Calculated properties

With finite-field PBEsol, we obtain for those unreacted O-H bonds that were held in place (2 per cell) around the step O-H* + SiMe3(NEt2) → O-SiMe2(NEt2)* + CH4 on amorphous SiO₂ surface with 4.1 OH groups per nm² (1.5 nm² cell) (remark: not checked against measurements; one small patch, and a learned potential made the glass; each bond is taken as a local mode) a sum of the infrared intensities of their stretching vibrations before the step, for light polarized along the surface normal of 22 km/mol.